8-layer MoS2 slab with the stacking sequence AbA BcB CaC AbA BcB CaC AbA BcB, stacking notation starts at the bottom, capitals mark anions by r2SCAN+rVV10 (remark: not checked against measurements) → fraction of the VBM probability density in layer 6 from the bottom 30 %, fraction of the VBM probability density in layer 7 from the bottom 43 %, fraction of the VBM probability density in layer 8 from the bottom 16 %, CBM energy at the K point referenced to the top-surface vacuum level -4.781 eV, wavefunction weight on layer 1 from the bottom at the conduction band edge Ec 100 %, wavefunction weight on layer 2 from the bottom at the conduction band edge Ec 0.00 %
an 8-layer stack of MoSe2 in AbA BcB CaC AbA BcB CaC AbA BcB stacking, sites lettered from the bottom, anions in capitals by HSE06 on r2SCAN+rVV10 geometries (remark: not checked against measurements) → fraction of the VBM probability density in layer 6 from the bottom 30 %, fraction of the VBM probability density in layer 7 from the bottom 44 %, fraction of the VBM probability density in layer 8 from the bottom 15 %, E_CBM at wave vector 0.56 × ΓK w.r.t. the vacuum above the top surface -4.170 eV, wavefunction weight on layer 1 from the bottom at the conduction band edge Ec 22 %, wavefunction weight on layer 2 from the bottom at the conduction band edge Ec 38 %
vdW stack of 6 WS2 monolayers in AbA/BcB/CaC/AbA/BcB/CaC registry, stacking notation starts at the bottom, capitals mark anions by r2SCAN+rVV10 (remark: not checked against measurements) → fraction of the VBM probability density in layer 6 from the bottom 14 %, CBM energy at the K point referenced to the top-surface vacuum level -4.262 eV, wavefunction weight on layer 1 from the bottom at the conduction band edge Ec 100 %, wavefunction weight on layer 2 from the bottom at the conduction band edge Ec 0.00 %, wavefunction weight on layer 3 from the bottom at the conduction band edge Ec 0.00 %, wavefunction weight on layer 4 from the bottom at the conduction band edge Ec 0.00 %
a 6-layer stack of InSe in AbbA BccB AbbA BccB AbbA BccB stacking, sites lettered from the bottom, anions in capitals by rev-vdW-DF2 with spin-orbit coupling (remark: not checked against measurements) → fraction of the VBM probability density in layer 6 from the bottom 8 %, CBM energy at the Γ point referenced to the top-surface vacuum level -5.083 eV, wavefunction weight on layer 1 from the bottom at the conduction band edge Ec 14 %, wavefunction weight on layer 2 from the bottom at the conduction band edge Ec 18 %, wavefunction weight on layer 3 from the bottom at the conduction band edge Ec 18 %, wavefunction weight on layer 4 from the bottom at the conduction band edge Ec 19 %
6-layer stack of BN in Ab Bc Ab Bc Ab Bc stacking, stacking notation starts at the bottom, capitals mark anions by r2SCAN+rVV10 (remark: not checked against measurements) → fraction of the VBM probability density in layer 6 from the bottom 0.00 %, CBM energy at the M point referenced to the top-surface vacuum level -1.068 eV, wavefunction weight on layer 1 from the bottom at the conduction band edge Ec 2 %, wavefunction weight on layer 2 from the bottom at the conduction band edge Ec 20 %, wavefunction weight on layer 3 from the bottom at the conduction band edge Ec 24 %, wavefunction weight on layer 4 from the bottom at the conduction band edge Ec 38 %
8-layer WSe2 slab with the stacking sequence AbA BcB CaC AbA BcB CaC AbA BcB, stacking notation starts at the bottom, capitals mark anions by rev-vdW-DF2 with spin-orbit coupling (remark: not checked against measurements) → fraction of the VBM probability density in layer 6 from the bottom 0.00 %, fraction of the VBM probability density in layer 7 from the bottom 1 %, fraction of the VBM probability density in layer 8 from the bottom 99 %, E_CBM at wave vector 0.56 × ΓK w.r.t. the vacuum above the top surface -4.409 eV, wavefunction weight on layer 1 from the bottom at the conduction band edge Ec 27 %, wavefunction weight on layer 2 from the bottom at the conduction band edge Ec 38 %